DFT results

Within r²SCAN, hexagonal SSc2 (P63mc) is found to have a N(E) within ~0.2 eV of EF of 0.910 states/eV per atom.

Within BLYP, monoclinic Al2GaN6Sc3 (Cm) ([001] axis strained uniaxially by +1.6%) is found to have a hole effective mass mh* harmonically averaged over directions of 0.649 m₀.

hexagonal niobium(IV) carbide (P-6m2) ([0001] axis strained uniaxially by +1.6%) was studied in PBEsol+SOC, where its N(E) within ~0.2 eV of EF equals 0.845 states/eV per atom and its average Fermi velocity equals 3.576 10⁵ m/s.

Within PET-OMAD-S (machine-learned potential), tetragonal As5Cu4Y2 (I4/mmm) (remark: without LO-TO splitting) is found to have a highest optical phonon frequency at Γ of 224 cm^-1.

Within PET-OMAD-S (machine-learned potential), trigonal C6Nb2Si3W (P3m1) ([1-100] axis strained uniaxially by -1%) is found to have a mean atomic volume of 11.9 A^3/atom.

tetragonal Hf2Rh3 (I4/mmm) was studied in r²SCAN, where its N(E) within ~0.2 eV of EF equals 0.561 states/eV per atom.

Within rVV10, monoclinic ordered Hf0.25Zr0.75Se3 (Cm) ([010] axis strained uniaxially by +1.5%) is found to have a strain energy of 1.869 meV/atom and a uniaxial normal stress (compression negative) of 1.597 GPa.

monoclinic CsSe2Ti (C2/c) (-1% equibiaxial strain in (100)) was studied in PBEsol (remark: doubtful: the gap is so narrow that the bands may be inverted), where its hole effective mass mh* harmonically averaged over directions equals 2.871 m₀.

Within PBEsol, Hg2Zn3S2Te3 (R3m) (+1.5% uniaxial strain along [1-100]) is found to have a mean atomic volume of 27.0 A^3/atom.

monoclinic palladium diselenide (C2/c) was studied in r²SCAN+D3(BJ), where its bulk modulus B0 equals 58 GPa.

Within r²SCAN, rhombohedral C4CrV2Zr (R3m) is found to have a N(E) within ~0.2 eV of EF of 0.379 states/eV per atom, a spin polarization around the Fermi energy of 3.77 % and a largest local spin magnetic moment μ_spin of 2.243 Bohr magnetons.

rhombohedral GePd3RuSi3 (R3) (in the RuCo3GeSi3 lattice) was studied in PBEsol, where its mean nearest-neighbor separation equals 2.402 Å and its avg. NN distance at the Pd site (13 neighbors) equals 2.592 Å.

ZnBr3 (C2) was studied in RS-DDH, where its calculated min. direct gap equals 4.411 eV.

Within r²SCAN+SOC, W2Ru5 (R-3m) (-1.2% biaxial strain in the (0001) plane) is found to have a N(E) within ~0.2 eV of EF of 1.074 states/eV per atom.

Within mBEEF, tetragonal Ca2O2Se2Zr (I4/mmm) is found to have an electron band mass of 0.77 m₀.

hexagonal Co4FePt (P6/mmm) was studied in PBEsol+DMFT, where its highest long-lived on-site d-electron moment in the paramagnetic (PM) phase equals 2.286 Bohr magnetons and its instantaneous d-shell moment (maximum over sites) equals 2.635 Bohr magnetons.

Within HSE03, CeSn (Pm-3m) is found to have a calculated energy band gap of 0.00 eV.

monoclinic Co2Mn3Ni4Pt3 (P2/m) was studied in r²SCAN (remark: doubtful: it includes the strain energy of another functional's geometry), where its formation energy equals -0.19 eV/atom.

A sheet of B2NAs was studied in PBEsol (remark: without LO-TO splitting), where its highest optical phonon frequency at Γ equals 1157 cm^-1.

monoclinic C6N6O3 (P21) (under 2 GPa pressure) was studied in HSE06+D3, where its mean atomic volume equals 11.7 A^3/atom.

monoclinic AlCuHg2Se4 (Cm) ([001] axis strained uniaxially by +1%) was studied in WC (remark: doubtful: the gap is so narrow that the bands may be crossed or inverted), where its calculated energy band gap equals 0.12 eV.

Within PET-MAD-S 1.6 (machine-learned potential), LaZnSb (P63/mmc) (remark: doubtful: it relaxed to a cell whose proportions differ from the given one's by over 8%) is found to have a bulk modulus B0 of 54 GPa.

Within r²SCAN, cubic Be3HgS4 (P-43m) (remark: without LO-TO splitting) is found to have a highest optical phonon frequency at Γ of 551 cm^-1.

Within PBEsol, cubic Co2W (Fd-3m) (spins antiparallel between neighbouring (001) planes) is found to have a total magnetic moment per atom of 0.00 μB per atom.

monoclinic Ge2Hg2PSb3 (C2) was studied in rSCAN (remark: doubtful: it includes the strain energy of another functional's geometry), where its formation energy equals 0.07 eV/atom.

Within OFR2, Ti4MoGeSi2 (Imm2) (+1.2% biaxial strain in the (001) plane) is found to have a N(E) within ~0.2 eV of EF of 0.611 states/eV per atom.

Within evGW0@r²SCAN, HgZn3S4 (P3m1) is found to have a calculated energy band gap of 2.04 eV.

Within PBEsol, tetragonal Cu2HgS4Si (I-42m) is found to have a bulk modulus B0 of 85 GPa.

Within BEEF-vdW, rhombohedral CdSe4TeZn4 (R3m) (+2% equibiaxial strain in (0001)) is found to have a mean atomic volume of 27.2 A^3/atom.

YVNO (P4/mmm) was studied in r²SCAN, where its total magnetic moment per atom equals 0.00 μB per atom.

Within PET-MAD-S 1.6 (machine-learned potential), monoclinic Cd2HfN4Zr (P2/m) is found to have a bulk modulus B0 of 186 GPa.

Within AM05, CsRbH2 (P4/mmm) (-1.2% biaxial strain in the (110) plane) is found to have a strain energy of 0.662 meV/atom and a mean in-plane stress σ∥ (positive = tensile) of -0.354 GPa.